* Cu₂NiRh (space group I4̄m2, tetragonal), Rh-site Ir, 1 in every 8 substituted: DFT-r2SCAN lattice constant a 3.666 Å, lattice constant c 7.116 Å, mean distance from the doped site to its 12 nearest neighbours 2.564 Å, change in volume per atom 0.147 %